{"compound": "RhSi", "space_group": "Pnma, #62", "system": "tin-on-silicon substitution", "method": "r2SCAN meta-GGA", "remark": "not checked against measurements", "dissolution energy of Sn with elemental bulk Sn and Si as reference states [eV]": 1.38}
{"compound": "an extra Re atom in amorphous Zr41Si11N48", "system": "relaxed from the largest voids, mean over sites", "method": "PBEsol on r2SCAN geometries", "remark": "not checked against measurements; a learned potential made the glass", "heat of solution relative to bulk Re [eV]": 1.39}